Simulation summary

* isolated neutral Mg–Sb diatomic system, lowest-lying state found, measured from the free-atom dissociation limit: scalar-relativistic Hartree-Fock (remark: not checked against measurements; the basis may hold a barely bound electron too tightly) interatomic potential energy U(r) at r = 0.4 Å 2209.2 eV
* isolated neutral Zn–In diatomic system, lowest-lying state found, measured from the free-atom dissociation limit: scalar-relativistic Hartree-Fock (remark: not checked against measurements) interatomic potential energy U(r) at r = 0.3 Å 9118.9 eV, interatomic potential energy U(r) at r = 0.35 Å 6111.2 eV, interatomic potential energy U(r) at r = 0.4 Å 4276.6 eV, interatomic potential energy U(r) at r = 0.45 Å 3077.9 eV, interatomic potential energy U(r) at r = 0.5 Å 2191.5 eV, interatomic potential energy U(r) at r = 0.6 Å 1170.3 eV
* an isolated pair of neutral B and Sc atoms, lowest electronic state found, relative to the separate atoms: scalar-relativistic CCSD(T) (remark: not checked against measurements) interatomic potential energy U(r) at r = 1.4 Å 3.130 eV, interatomic potential energy U(r) at r = 1.5 Å 1.717 eV, interatomic potential energy U(r) at r = 1.6 Å 0.756 eV, interatomic potential energy U(r) at r = 1.8 Å -0.770 eV
* isolated neutral S–As diatomic system, lowest-lying state found, measured from the free-atom dissociation limit: scalar-relativistic Hartree-Fock (remark: not checked against measurements) interatomic potential energy U(r) at r = 1.8 Å -0.434 eV, interatomic potential energy U(r) at r = 2 Å -1.329 eV
* isolated neutral Ge–Au diatomic system, lowest-lying state found, measured from the free-atom dissociation limit: scalar-relativistic Hartree-Fock (remark: not checked against measurements) interatomic potential energy U(r) at r = 0.8 Å 529.9 eV, interatomic potential energy U(r) at r = 0.9 Å 328.7 eV, interatomic potential energy U(r) at r = 1 Å 207.9 eV, interatomic potential energy U(r) at r = 1.1 Å 130.5 eV, interatomic potential energy U(r) at r = 1.2 Å 81.94 eV, interatomic potential energy U(r) at r = 1.3 Å 51.59 eV
* isolated neutral Si–Ba diatomic system, lowest-lying state found, measured from the free-atom dissociation limit: scalar-relativistic LDA (remark: not checked against measurements) interatomic potential energy U(r) at r = 0.6 Å 828.7 eV, interatomic potential energy U(r) at r = 0.7 Å 500.8 eV, interatomic potential energy U(r) at r = 0.8 Å 315.8 eV, interatomic potential energy U(r) at r = 0.9 Å 211.1 eV, interatomic potential energy U(r) at r = 1 Å 147.3 eV, interatomic potential energy U(r) at r = 1.1 Å 103.9 eV
* isolated neutral K–Ta diatomic system, lowest-lying state found, measured from the free-atom dissociation limit: scalar-relativistic PBE0 (remark: not checked against measurements; lacks spin-orbit coupling, which matters here) interatomic potential energy U(r) at r = 1 Å 144.2 eV, interatomic potential energy U(r) at r = 1.1 Å 94.55 eV, interatomic potential energy U(r) at r = 1.2 Å 62.76 eV, interatomic potential energy U(r) at r = 1.3 Å 42.06 eV, interatomic potential energy U(r) at r = 1.4 Å 28.31 eV, interatomic potential energy U(r) at r = 1.5 Å 19.04 eV
* an isolated pair of neutral Ne and Co atoms, lowest electronic state found, relative to the separate atoms: scalar-relativistic LDA (remark: not checked against measurements) interatomic potential energy U(r) at r = 0.45 Å 725.6 eV, interatomic potential energy U(r) at r = 0.5 Å 519.5 eV, interatomic potential energy U(r) at r = 0.6 Å 285.6 eV, interatomic potential energy U(r) at r = 0.7 Å 169.6 eV, interatomic potential energy U(r) at r = 0.8 Å 105.5 eV, interatomic potential energy U(r) at r = 0.9 Å 65.34 eV
* isolated neutral Ne–Re diatomic system, lowest-lying state found, measured from the free-atom dissociation limit: scalar-relativistic CCSD(T) (remark: not checked against measurements; lacks spin-orbit coupling, which matters here) interatomic potential energy U(r) at r = 2.6 Å 0.329 eV, interatomic potential energy U(r) at r = 2.8 Å 0.180 eV, interatomic potential energy U(r) at r = 3 Å 0.093 eV, interatomic potential energy U(r) at r = 3.25 Å 0.035 eV
* an isolated pair of neutral Se and Tl atoms, lowest electronic state found, relative to the separate atoms: scalar-relativistic CCSD(T) (remark: not checked against measurements) interatomic potential energy U(r) at r = 0.5 Å 3286.4 eV, interatomic potential energy U(r) at r = 0.6 Å 1752.4 eV, interatomic potential energy U(r) at r = 0.7 Å 1014.1 eV, interatomic potential energy U(r) at r = 0.8 Å 615.2 eV, interatomic potential energy U(r) at r = 0.9 Å 378.5 eV, interatomic potential energy U(r) at r = 1 Å 234.8 eV
* isolated neutral I–Cs diatomic system, lowest-lying state found, measured from the free-atom dissociation limit: scalar-relativistic CCSD(T) (remark: not checked against measurements) interatomic potential energy U(r) at r = 1.4 Å 87.00 eV, interatomic potential energy U(r) at r = 1.5 Å 62.92 eV, interatomic potential energy U(r) at r = 1.6 Å 45.59 eV, interatomic potential energy U(r) at r = 1.8 Å 24.29 eV, interatomic potential energy U(r) at r = 2 Å 12.12 eV, interatomic potential energy U(r) at r = 2.2 Å 4.961 eV
* an isolated pair of neutral Se and Mo atoms, lowest electronic state found, relative to the separate atoms: scalar-relativistic Hartree-Fock (remark: not checked against measurements) interatomic potential energy U(r) at r = 2.2 Å -0.485 eV
* isolated neutral Kr–Tl diatomic system, lowest-lying state found, measured from the free-atom dissociation limit: scalar-relativistic CCSD(T) (remark: not checked against measurements) interatomic potential energy U(r) at r = 0.5 Å 3456.9 eV, interatomic potential energy U(r) at r = 0.6 Å 1870.4 eV, interatomic potential energy U(r) at r = 0.7 Å 1097.6 eV, interatomic potential energy U(r) at r = 0.8 Å 670.2 eV, interatomic potential energy U(r) at r = 0.9 Å 415.6 eV, interatomic potential energy U(r) at r = 1 Å 262.8 eV
* isolated neutral C–N diatomic system, lowest-lying state found, measured from the free-atom dissociation limit: scalar-relativistic ωB97M-V (remark: not checked against measurements) interatomic potential energy U(r) at r = 0.25 Å 661.0 eV, interatomic potential energy U(r) at r = 0.3 Å 444.7 eV, interatomic potential energy U(r) at r = 0.35 Å 315.1 eV, interatomic potential energy U(r) at r = 0.4 Å 232.9 eV, interatomic potential energy U(r) at r = 0.45 Å 175.4 eV, interatomic potential energy U(r) at r = 0.5 Å 130.2 eV
* isolated neutral C–V diatomic system, lowest-lying state found, measured from the free-atom dissociation limit: scalar-relativistic r²SCAN (remark: not checked against measurements; r2SCAN's free V atom has a configuration that isn't the lowest in CCSD(T)) interatomic potential energy U(r) at r = 1.2 Å 1.519 eV, interatomic potential energy U(r) at r = 1.3 Å -1.386 eV, interatomic potential energy U(r) at r = 1.4 Å -2.973 eV
* isolated neutral N–Bi diatomic system, lowest-lying state found, measured from the free-atom dissociation limit: scalar-relativistic CCSD(T) (remark: not checked against measurements; lacks spin-orbit coupling, which matters here) interatomic potential energy U(r) at r = 0.8 Å 194.7 eV, interatomic potential energy U(r) at r = 0.9 Å 122.6 eV, interatomic potential energy U(r) at r = 1 Å 78.15 eV, interatomic potential energy U(r) at r = 1.1 Å 48.64 eV, interatomic potential energy U(r) at r = 1.2 Å 28.99 eV, interatomic potential energy U(r) at r = 1.3 Å 16.16 eV